DFT results

KMnFeAs2 in Cmme / r2SCAN meta-GGA / electronic DOS in a window of about ±0.4 eV centered on the Fermi energy 0.554 states/eV per atom / spin polarisation in the vicinity of the Fermi level 3.03 % / maximum local spin moment 2.640 Bohr magnetons
PtNiAl3 in Cm, Zn dopant on an Al site (next to 6 Al, 2 Ni and 3 Pt), under -0.5% of biaxial strain in the (11-20) plane, 1 in 18 / DFT (PBEsol) / electronic DOS in a window of about ±0.4 eV centered on the Fermi energy 0.254 states/eV per atom
NbWTe3S, two-dimensional (2D) nanosheet / r2SCAN meta-GGA / electronic DOS in a window of about ±0.4 eV centered on the Fermi energy 0.560 states/eV per atom / E_mix (reference: W2Te3S and Nb2Te3S sheets of the same type) 27.79 meV per atom
NbMoS4 in Cm, Te dopant on a S site (site 3 of 4), 1 in 24 / r2SCAN+D3(BJ) / electronic DOS in a window of about ±0.4 eV centered on the Fermi energy 0.476 states/eV per atom